DFT results

MgPbCSe (space group R3m), (11$\bar{2}$0) facet, slab thickness = 5.9 Å
functional: DFT (PBEsol)
remark: doubtful: the cells may differ in a second way, such as a distortion that only some of them made, so their differences needn't come from the stated change
electron affinity (EA): 3.92 eV